DFT results

Calculations on an O atom (bonded to 3 Ga; 3.42 Å from the defect) at an O vacancy (charge +2; the missing O was bonded to 3 Ga; nearest metals Ga at 2.3 Å, Ga at 2.3 Å, Ga at 2.5 Å, Ga at 3.1 Å and Ga at 3.1 Å) in Ga2O3 in the amorphous state with HSE06 on r²SCAN geometries (remark: such values missed their lab check; a learned potential made the glass) yield a quadrupole coupling C_Q of ¹⁷O of 6.14 MHz.
With r²SCAN with semicore states, we obtain for an O atom (bonded to 1 Ga and 3 Zn at 1.88 to 2.04 Å) in amorphous In-Ga-Zn oxide (In:Ga:Zn = 1:3:6) (defect-free, quenched sample 7) (remark: such values missed their lab check; a learned potential made the glass) a quadrupole coupling C_Q of ¹⁷O of 2.48 MHz.
With LAK on r²SCAN geometries, we obtain for an O atom (bonded to 3 Ga; 3.31 Å from the defect) at interstitial H (charge -1; as H on metal; nearest metals In at 1.8 Å, In at 1.9 Å, Ga at 2.6 Å, Ga at 3.0 Å and Ga at 3.1 Å) in amorphous In-Ga oxide (In:Ga = 1:2) (remark: such values missed their lab check; a learned potential made the glass; usually not the lowest form at this charge; includes a lasting rearrangement of the glass) a quadrupole coupling C_Q of ¹⁷O of 4.81 MHz.
Calculations on an O atom (bonded to 3 Ga; 2.62 Å from the defect) at interstitial H (charge +1; as a hydroxyl; nearest metals Ga at 2.4 Å, Ga at 2.4 Å, Ga at 2.6 Å, Zn at 2.7 Å and Zn at 3.1 Å) in non-crystalline Ga-Zn oxide of metal composition Ga:Zn = 5:1 with r²SCAN (remark: such values missed their lab check; a learned potential made the glass; the sign means little, as η is near 1) yield a quadrupole coupling C_Q of ¹⁷O of 4.73 MHz and a field-gradient asymmetry η of 0.97.
Calculations on an O atom (bonded to 1 In, 2 Ga and 1 Zn at 1.95 to 2.33 Å) in amorphous indium gallium zinc oxide with an atomic ratio of In:Ga:Zn = 1:4:1 (melt-quench model no. 7, without defects) with r²SCAN with semicore states (remark: such values missed their lab check; a learned potential made the glass) yield a quadrupole coupling C_Q of ¹⁷O of 1.48 MHz.
Calculations on an O atom (bonded to 3 In and 1 Ga; 3.26 Å from the defect) at interstitial H (charge +1; as a hydroxyl; nearest metals In at 2.3 Å, In at 2.6 Å, In at 2.7 Å, In at 2.7 Å and Ga at 3.0 Å) in amorphous In-Ga oxide (In:Ga = 2:1) with HSE06 on r²SCAN geometries (remark: such values missed their lab check; a learned potential made the glass) yield a quadrupole coupling C_Q of ¹⁷O of -3.87 MHz.
Calculations on an O atom (bonded to 2 In and 1 Zn; 2.10 Å from the defect) at interstitial H (charge -1; as a hydroxyl; nearest metals Zn at 2.4 Å, Zn at 2.5 Å, Zn at 2.5 Å, Zn at 2.6 Å and In at 3.0 Å) in non-crystalline In-Zn oxide of metal composition In:Zn = 2:1 with r²SCAN (remark: such values missed their lab check; a learned potential made the glass; it may ionize in a larger cell; metals trap two of the electrons, and in HSE06 such forms are almost never as stable as charge +1) yield a quadrupole coupling C_Q of ¹⁷O of 4.24 MHz and a field-gradient asymmetry η of 0.59.
With LAK on r²SCAN geometries, we obtain for an O atom (bonded to 4 In; 2.68 Å from the defect) at interstitial H (charge -1; as H on metal; nearest metals In at 1.7 Å, In at 2.0 Å, In at 3.1 Å, In at 3.5 Å and Ga at 3.7 Å) in amorphous indium gallium zinc oxide with an atomic ratio of In:Ga:Zn = 10:1:1 (remark: such values missed their lab check; a learned potential made the glass; usually not the lowest form at this charge) a quadrupole coupling C_Q of ¹⁷O of 1.92 MHz.
With HSE06 on r²SCAN geometries, we obtain for an O atom (bonded to 2 In and 1 Ga; 2.54 Å from the defect) at interstitial H (charge +1; as a hydroxyl; nearest metals In at 2.6 Å, Ga at 2.6 Å, Ga at 2.7 Å, In at 2.9 Å and In at 2.9 Å) in amorphous In-Ga oxide (In:Ga = 3:1) (remark: such values missed their lab check; a learned potential made the glass) a quadrupole coupling C_Q of ¹⁷O of 3.84 MHz.
With LAK on r²SCAN geometries, we obtain for an O atom (bonded to 2 Ga and 1 Zn at 1.87 to 1.94 Å) in amorphous indium gallium zinc oxide with an atomic ratio of In:Ga:Zn = 1:1:2 (melt-quench model no. 7, without defects) (remark: such values missed their lab check; a learned potential made the glass) a quadrupole coupling C_Q of ¹⁷O of 4.65 MHz.
Calculations on an O atom (bonded to 2 In and 2 Ga; to 1 In and 2 Ga without the defect; 3.31 Å from the defect) at interstitial H (charge +1; as a hydroxyl; nearest metals Ga at 2.6 Å, In at 2.7 Å, In at 2.7 Å, Ga at 3.0 Å and Zn at 3.4 Å) in InGaZnO4 in the amorphous state with LAK on r²SCAN geometries (remark: such values missed their lab check; a learned potential made the glass; includes a lasting rearrangement of the glass) yield a quadrupole coupling C_Q of ¹⁷O of -2.61 MHz.
Calculations on an O atom (bonded to 2 Ga and 2 Zn; 2.44 Å from the defect) at an O vacancy holding two H (charge 0; as two H on metals; the missing O was bonded to 2 Ga and 2 Zn; nearest metals Ga at 2.2 Å, Ga at 2.4 Å, Zn at 2.5 Å, Zn at 2.6 Å and Ga at 3.6 Å) in non-crystalline Ga-Zn oxide of metal composition Ga:Zn = 2:1 with r²SCAN (remark: such values missed their lab check; a learned potential made the glass) yield a quadrupole coupling C_Q of ¹⁷O of -2.67 MHz and a field-gradient asymmetry η of 0.23.
Calculations on an O atom (bonded to 1 Ga and 2 Zn; 3.42 Å from the defect) at an O vacancy holding one H (charge -1; as H on metal; the missing O was bonded to 3 Ga; nearest metals Ga at 1.5 Å, Ga at 1.9 Å, Ga at 2.0 Å, Zn at 2.5 Å and Zn at 3.4 Å) in non-crystalline Ga-Zn oxide of metal composition Ga:Zn = 1:2 with LAK on r²SCAN geometries (remark: such values missed their lab check; a learned potential made the glass; it may ionize in a larger cell; metals trap two of the electrons, and in HSE06 such forms are almost never as stable as charge +1) yield a quadrupole coupling C_Q of ¹⁷O of 5.00 MHz.
Calculations on an O atom (bonded to 4 Zn; 3.05 Å from the defect) at an O vacancy (charge 0; the missing O was bonded to 1 In and 3 Zn; nearest metals Zn at 1.5 Å, Zn at 1.5 Å, In at 2.1 Å, Zn at 2.5 Å and Zn at 3.0 Å) in non-crystalline In-Zn oxide of metal composition In:Zn = 1:3 with r²SCAN (remark: such values missed their lab check; a learned potential made the glass; it may ionize in a larger cell) yield a quadrupole coupling C_Q of ¹⁷O of -2.33 MHz and a field-gradient asymmetry η of 0.58.
With r²SCAN, we obtain for an O atom (bonded to 2 In and 2 Ga; 2.89 Å from the defect) at interstitial H (charge +1; as a hydroxyl; nearest metals Ga at 2.4 Å, In at 2.6 Å, Ga at 2.7 Å, Ga at 2.7 Å and In at 3.2 Å) in amorphous indium gallium zinc oxide with an atomic ratio of In:Ga:Zn = 3:2:1 (remark: such values missed their lab check; a learned potential made the glass) a quadrupole coupling C_Q of ¹⁷O of 3.01 MHz and a field-gradient asymmetry η of 0.66.
With HSE06 on r²SCAN geometries, we obtain for an O atom (bonded to 1 In and 2 Ga; 2.40 Å from the defect) at an O vacancy (charge +2; the missing O was bonded to 1 In and 2 Ga; nearest metals Ga at 1.7 Å, Ga at 1.8 Å, In at 2.1 Å, Ga at 2.9 Å and Ga at 3.2 Å) in non-crystalline In-Ga oxide of metal composition In:Ga = 1:1 (remark: such values missed their lab check; a learned potential made the glass; includes a lasting rearrangement of the glass) a quadrupole coupling C_Q of ¹⁷O of 5.30 MHz.
Calculations on an O atom (bonded to 1 In and 3 Zn; 3.46 Å from the defect) at interstitial H (charge +1; as a hydroxyl; nearest metals Zn at 2.4 Å, Zn at 2.5 Å, In at 2.7 Å, In at 2.7 Å and Zn at 3.0 Å) in non-crystalline In-Zn oxide of metal composition In:Zn = 1:2 with r²SCAN (remark: such values missed their lab check; a learned potential made the glass) yield a quadrupole coupling C_Q of ¹⁷O of -1.77 MHz and a field-gradient asymmetry η of 0.19.
With HSE06 on r²SCAN geometries, we obtain for an O atom (bonded to 1 In, 2 Ga and 1 Zn; 2.60 Å from the defect) at interstitial H (charge -1; as H on metal; nearest metals In at 1.9 Å, In at 1.9 Å, In at 2.8 Å, Ga at 3.0 Å and Ga at 3.1 Å) in amorphous indium gallium zinc oxide with an atomic ratio of In:Ga:Zn = 2:3:1 (remark: such values missed their lab check; a learned potential made the glass; usually not the lowest form at this charge; includes a lasting rearrangement of the glass) a quadrupole coupling C_Q of ¹⁷O of -2.27 MHz.
With LAK on r²SCAN geometries, we obtain for an O atom (of a hydroxyl; neighbours Zn at 2.06 Å (which has 4 O), Zn at 2.14 Å (5 O), Ga at 2.15 Å (5 O); H at 0.970 Å; 0.97 Å from the defect) at interstitial H (charge +1; as a hydroxyl; nearest metals Zn at 2.5 Å, Zn at 2.5 Å, Ga at 2.7 Å, Zn at 2.9 Å and Zn at 3.3 Å) in amorphous Ga-Zn oxide (Ga:Zn = 1:5) (remark: such values missed their lab check; a learned potential made the glass) a quadrupole coupling C_Q of ¹⁷O of -6.82 MHz and a field-gradient asymmetry η of 0.32.
With LAK on r²SCAN geometries, we obtain for an O atom (bonded to 1 In, 1 Ga and 1 Zn; 3.56 Å from the defect) at an O vacancy (charge +2; the missing O was bonded to 2 In and 1 Ga; nearest metals In at 1.4 Å, In at 2.5 Å, Zn at 2.9 Å, Ga at 3.0 Å and Zn at 3.3 Å) in amorphous indium gallium zinc oxide with an atomic ratio of In:Ga:Zn = 5:1:3 (remark: such values missed their lab check; a learned potential made the glass; includes a lasting rearrangement of the glass) a quadrupole coupling C_Q of ¹⁷O of 4.67 MHz.
Calculations on an O atom (bonded to 3 In and 1 Zn; 3.93 Å from the defect) at an O vacancy with one H 2.3 Å away (charge -1; as H on metal; the missing O was bonded to 1 In and 2 Zn; the metals nearest to the vacant site are Zn at 1.5 Å, Zn at 1.6 Å, In at 1.8 Å, In at 3.0 Å and In at 3.7 Å) in non-crystalline In-Zn oxide of metal composition In:Zn = 5:1 with LAK on r²SCAN geometries (remark: such values missed their lab check; a learned potential made the glass; it may ionize in a larger cell; metals trap two of the electrons, and in HSE06 such forms are almost never as stable as charge +1) yield a quadrupole coupling C_Q of ¹⁷O of 3.24 MHz.
Calculations on an O atom (of a hydroxyl; neighbours In at 2.20 Å (which has 5 O), In at 2.20 Å (6 O), Ga at 2.29 Å (5 O); H at 0.994 Å; 0.99 Å from the defect) at interstitial H (charge -1; as a hydroxyl; nearest metals In at 2.6 Å, In at 2.6 Å, Ga at 2.7 Å, Ga at 2.8 Å and Ga at 3.0 Å) in amorphous In-Ga-Zn oxide (In:Ga:Zn = 1:2:1) with r²SCAN (remark: such values missed their lab check; a learned potential made the glass; metals trap two of the electrons, and in HSE06 such forms are almost never as stable as charge +1; includes a lasting rearrangement of the glass; the sign means little, as η is near 1) yield a quadrupole coupling C_Q of ¹⁷O of -4.34 MHz and a field-gradient asymmetry η of 0.88.
With HSE06 on r²SCAN geometries, we obtain for an O atom (bonded to 1 In and 2 Ga; 3.10 Å from the defect) at an O vacancy (charge +2; the missing O was bonded to 1 In and 2 Ga; nearest metals Ga at 1.7 Å, Ga at 2.3 Å, In at 2.5 Å, Ga at 3.0 Å and Ga at 3.2 Å) in non-crystalline In-Ga oxide of metal composition In:Ga = 1:5 (remark: such values missed their lab check; a learned potential made the glass; the sign means little, as η is near 1) a quadrupole coupling C_Q of ¹⁷O of 4.40 MHz.
With LAK on r²SCAN geometries, we obtain for an O atom (bonded to 4 In at 2.02 to 2.52 Å) in amorphous indium gallium zinc oxide with an atomic ratio of In:Ga:Zn = 4:1:1 (melt-quench model no. 6, without defects) (remark: such values missed their lab check; a learned potential made the glass; the sign means little, as η is near 1) a quadrupole coupling C_Q of ¹⁷O of -2.63 MHz.